Formula; Symmetry; System; Functional; Remark; Result
Sr2SSe; P4/mmm; -2.25% biaxial strain in the (110) plane; GLLB-SC; -; calculated bandgap 4.47 eV
HfPb3O8; Immm; -; r²SCAN+rVV10; -; mean atomic volume 13.6 Å3/atom
ε-FeSi; P213; -; DFT (r2SCAN); -; mean atomic volume 10.7 Å3/atom
InGeS3; P-31m; -; HSE06+D3(BJ); -; conduction-band effective mass 0.20 m_e
ZnGe3O4; Pmm2; -; DFT-LDA; -; directional harmonic mean hole mass ⟨1/m_h*⟩⁻¹ 0.709 m_e
CdHg2Zn2S5; Imm2; on the lattice of CdHg2Zn2Se5; mBEEF; -; calculated bandgap 0.71 eV
Au5Sc; F-43m; -; DFT (r2SCAN); without LO-TO splitting; maximum zone-center phonon frequency (no LO-TO splitting) 245 1/cm
Co2YMg2; I4/mmm; -; DFT (r2SCAN); -; mean atomic volume 19.2 Å3/atom
ZnCaBaSb2; Cmc21; -; DFT (PBEsol); -; E_f -0.88 eV/atom
LaYO2H2; P-4m2; 1 + 1 superlattice; DFT (PBEsol); -; mean atomic volume 13.3 Å3/atom
Ag3PS4; Pmn21; +1% (001) biaxial strain; hybrid DFT (HSE06); -; "longest center-to-vertex distance in the P coordination polyhedron 2.066 angstrom; ε_⊥ (normal to the (001) plane) -0.872 %"
ordered SrSe0.25Te0.25S0.5; Cmmm; -; DFT (r2SCAN); -; mean atomic volume 31.0 Å3/atom